Computed values

Ru(0001) slab with an ordered (2×2) overlayer of O adatoms in threefold hcp positions (¼ monolayer), C atom (in C2H5; bonded to 2 H and C, and to Ru of the surface) of reacted GaEt3 (split into C4H10Ga (on Ru) and C2H5 (on Ru)), coverage 0.99 per nm²
functional: PBEsol ΔSCF on r2SCAN+rVV10 geometries
remark: not checked against measurements; other products may be lower
core-level C 1s binding-energy shift (relative to C bonded to 2 H, C and Ga in gaseous GaEt3, after adding the adsorbate-free surface's work function): -1.41 eV